Simulation summary

Compound & Space group & Case & Method & Result & experiment \\
\hline
Li9Co8Al19(11-24) slab & P-31m, trigonal & no spin & r2SCAN meta-GGA & surface energy σ 1.40 J/m2 & - \\
wurtzite zinc telluride & - & - & r2SCAN meta-GGA & density 5.60 g/cm^3; E_hull (compound itself excluded from the hull) 6 meV atom⁻¹; atomization energy per atom 2.43 eV per atom & ZnTe (F-43m): density = 5.64 g/cm³ (300 K), cohesive energy = 2.305 eV per atom \\